compound, space group, case, functional, remark, result
SnSiO4, "C2, No. 5", -, SevenNet-l3i5 (machine-learned potential), -, formation energy per atom -2.02 eV/atom
InGaPSb, P3m1, at 1.5 GPa, PBEsol+SOC, -, calculated energy gap 0.00 eV
Ga2SeS, -, "sheet, -2% biaxial strain in its plane", HSE03, doubtful, conduction band minimum below the vacuum level 3.56 eV
NbZrNO3, "P2_1, No. 4", -, DFT-PBEsol, -, a-axis lattice constant 5.045 Å; cell parameter along the b axis 5.097 Å; lattice constant c 5.276 Å; mass density 6.104 g/cc; mean nearest-neighbour (NN) spacing 2.016 Å; lattice parameter β (conventional cell) 99.19 deg
Co6WTa, "P4/mmm, No. 123", -, DFT-PBEsol, -, formation energy per atom -0.19 eV/atom
Ta2Al3N3O4, "I-4m2, No. 119", -, DFT-r2SCAN, -, volume per atom 11.8 Å3/atom
BiSb3Se2Te4, -, "2D slab, +1% biaxial strain in its plane", PBE+D3(BJ), -, valence band maximum below the vacuum level 5.11 eV
MoWTe4, "P3m1, No. 156", -, r²SCAN+rVV10, doubtful: it includes the strain energy of another functional's geometry, relative energy vs. P-3m1 ordering 0.024 meV/atom
Ge5Si3, "P3m1, No. 156", -, Tersoff (force field), -, lowest zone-centre optic mode frequency (negative when imaginary) 78.84 cm^-1
VTaSi4, "P2, No. 3", +3% biaxial strain in the (001) plane, DFT-r2SCAN, -, average DOS within approximately ±0.4 eV of the Fermi level 0.385 states/eV per atom
MnPtNi2, Cmmm, -, RPBE, not the ground state, magnetic moment per atom 1.29 Bohr magnetons per atom
CuCaCl4, -, 2D slab, PBE+D3(BJ), -, largest local magnetic moment (spin contribution) 0.532 Bohr magnetons
Co3NiSi8, C2/m, -, r²SCAN+rVV10, -, volume per atom 12.5 Å3/atom
AgMgN, "F-43m, No. 216", -, DFT-PBE, -, calculated energy gap 0.00 eV
TiHfSr2O6, "Amm2, No. 38", "+3% biaxial strain in the (001) plane, other dimensions held", DFT-r2SCAN, doubtful, electron band mass 1.78 m_e
rock-salt SiC, -, -, DFT-PBE, -, average DOS within approximately ±0.2 eV of the Fermi level 0.148 states/eV per atom; total-energy difference E − E_R3m 738.9 meV/atom; mean Fermi velocity ⟨v_F⟩ 5.056 10⁵ m/s